Simulation summary

r2SCAN+rVV10 with HSE06 band edges run on defect chalcopyrite zinc gallium telluride in I4̄, No. 82, Te vacancy (VTe) finished: zero-phonon energy for electron capture at a centre of charge +2 = 1.22 eV, E_rel (e⁻ capture at q = +2) = 0.63 eV, average phonon energy ⟨ħω⟩ for electron trapping at a defect of charge +2 = 6 meV, lower bound on the Huang–Rhys factor S for electron capture in charge state +2 = 99.1, classical activation energy for non-radiative electron capture by a centre of charge +2 = 0.14 eV, PL band maximum ħω_max for radiative capture of a CBM electron in charge state +2 = 0.59 eV
r2SCAN with HSE06 band edges run on ZB gallium arsenide, interstitial Pt (Ptᵢ) (remark: further charges may be stable) finished: zero-phonon energy for electron capture at a centre of charge +1 = 1.10 eV, E_rel (e⁻ capture at q = +1) = 0.14 eV, average phonon energy ⟨ħω⟩ for electron trapping at a defect of charge +1 = 20 meV, lower bound on the Huang–Rhys factor S for electron capture in charge state +1 = 7.2, classical activation energy for non-radiative electron capture by a centre of charge +1 = 1.59 eV, PL band maximum ħω_max for radiative capture of a CBM electron in charge state +1 = 0.96 eV
r2SCAN with HSE06 band edges run on Sc2Mo3O12 in Pbcn, Mg on Sc's site finished: zero-phonon energy for electron capture at a centre of charge 0 = 3.91 eV, E_rel (e⁻ capture at q = 0) = 1.00 eV, average phonon energy ⟨ħω⟩ for electron trapping at a defect of charge 0 = 75 meV, lower bound on the Huang–Rhys factor S for electron capture in charge state 0 = 13.3, classical activation energy for non-radiative electron capture by a centre of charge 0 = 2.12 eV, PL band maximum ħω_max for radiative capture of a CBM electron in charge state 0 = 2.91 eV
r2SCAN+rVV10 with HSE06 band edges run on guanajuatite (bismuth selenide), Bi self-interstitial (Biᵢ) finished: zero-phonon line energy E_ZPL for capture of a hole by the defect with charge +1 = 0.87 eV, E_rel (h⁺ capture at q = +1) = 0.29 eV, mean energy of the phonons coupled to hole capture by a centre of charge +1 = 12 meV, lower-bound estimate of the Huang–Rhys parameter S for hole trapping in charge state +1 = 24.2, ΔEb (classical, nonradiative hole capture, q = +1) = 0.30 eV, vertical emission energy for radiative hole capture by the +1 state = 0.58 eV
r2SCAN with HSE06 band edges run on defect chalcopyrite HgAl2Se4 in I-4, Se on Al's site, site 2b at 0 0 0.5 (remark: further charges may be stable) finished: zero-phonon line energy E_ZPL for capture of a hole by the defect with charge 0 = 1.23 eV, E_rel (h⁺ capture at q = 0) = 0.61 eV, mean energy of the phonons coupled to hole capture by a centre of charge 0 = 14 meV, lower-bound estimate of the Huang–Rhys parameter S for hole trapping in charge state 0 = 43.4, ΔEb (classical, nonradiative hole capture, q = 0) = 0.16 eV, vertical emission energy for radiative hole capture by the 0 state = 0.62 eV
r2SCAN with HSE06 band edges run on SrMg₃TiN₄ in I4₁/a, No. 88, N-site C (CN), 16f lattice site located at 0.08, 0.08, 0.69 finished: zero-phonon energy for electron capture at a centre of charge 0 = 2.14 eV, E_rel (e⁻ capture at q = 0) = 0.59 eV, average phonon energy ⟨ħω⟩ for electron trapping at a defect of charge 0 = 64 meV, lower bound on the Huang–Rhys factor S for electron capture in charge state 0 = 9.1, classical activation energy for non-radiative electron capture by a centre of charge 0 = 1.03 eV, PL band maximum ħω_max for radiative capture of a CBM electron in charge state 0 = 1.55 eV
HSE06 run on H-type lanthanum disilicate, O vacancy (VO), Wyckoff position 2i (0.06, 0.98, 0.15) (remark: further charges may be stable) finished: zero-phonon energy for electron capture at a centre of charge +1 = 3.47 eV, E_rel (e⁻ capture at q = +1) = 1.42 eV, average phonon energy ⟨ħω⟩ for electron trapping at a defect of charge +1 = 70 meV, lower bound on the Huang–Rhys factor S for electron capture in charge state +1 = 20.4, classical activation energy for non-radiative electron capture by a centre of charge +1 = 0.74 eV, PL band maximum ħω_max for radiative capture of a CBM electron in charge state +1 = 2.05 eV
r2SCAN with HSE06 band edges run on Y2(CN2)3 in #167, manganese atom occupying an yttrium lattice site finished: zero-phonon energy for electron capture at a centre of charge 0 = 3.21 eV, E_rel (e⁻ capture at q = 0) = 1.06 eV, average phonon energy ⟨ħω⟩ for electron trapping at a defect of charge 0 = 78 meV, lower bound on the Huang–Rhys factor S for electron capture in charge state 0 = 13.5, classical activation energy for non-radiative electron capture by a centre of charge 0 = 1.10 eV, PL band maximum ħω_max for radiative capture of a CBM electron in charge state 0 = 2.15 eV
r2SCAN with HSE06 band edges run on double perovskite barium magnesium tungstate in Fm3̄m, No. 225, Ba-site La (LaBa) (remark: further charges may be stable) finished: zero-phonon line energy E_ZPL for capture of a hole by the defect with charge 0 = 3.62 eV, E_rel (h⁺ capture at q = 0) = 0.93 eV, mean energy of the phonons coupled to hole capture by a centre of charge 0 = 75 meV, lower-bound estimate of the Huang–Rhys parameter S for hole trapping in charge state 0 = 12.4, ΔEb (classical, nonradiative hole capture, q = 0) = 1.96 eV, vertical emission energy for radiative hole capture by the 0 state = 2.69 eV
r2SCAN with HSE06 band edges run on ordered Mg₀.₇₅Zn₀.₂₅S in P4̄3m, No. 215, Mg vacancy (VMg) (remark: further charges may be stable) finished: zero-phonon energy for electron capture at a centre of charge -1 = 1.83 eV, E_rel (e⁻ capture at q = -1) = 0.61 eV, average phonon energy ⟨ħω⟩ for electron trapping at a defect of charge -1 = 32 meV, lower bound on the Huang–Rhys factor S for electron capture in charge state -1 = 18.9, classical activation energy for non-radiative electron capture by a centre of charge -1 = 0.61 eV, PL band maximum ħω_max for radiative capture of a CBM electron in charge state -1 = 1.22 eV
r2SCAN with HSE06 band edges run on Si₂(CN₂)N₂ in Aea2, No. 41, Si-site Al (AlSi) (remark: further charges may be stable) finished: zero-phonon energy for electron capture at a centre of charge 0 = 4.42 eV, E_rel (e⁻ capture at q = 0) = 0.68 eV, average phonon energy ⟨ħω⟩ for electron trapping at a defect of charge 0 = 92 meV, lower bound on the Huang–Rhys factor S for electron capture in charge state 0 = 7.4, classical activation energy for non-radiative electron capture by a centre of charge 0 = 5.17 eV, PL band maximum ħω_max for radiative capture of a CBM electron in charge state 0 = 3.74 eV
r2SCAN with HSE06 band edges run on Cu₂Al₂SeS₃ in C2, No. 5, Cu-site Cr (CrCu) finished: zero-phonon energy for electron capture at a centre of charge +1 = 1.77 eV, E_rel (e⁻ capture at q = +1) = 0.22 eV, average phonon energy ⟨ħω⟩ for electron trapping at a defect of charge +1 = 34 meV, lower bound on the Huang–Rhys factor S for electron capture in charge state +1 = 6.4, classical activation energy for non-radiative electron capture by a centre of charge +1 = 2.77 eV, PL band maximum ħω_max for radiative capture of a CBM electron in charge state +1 = 1.55 eV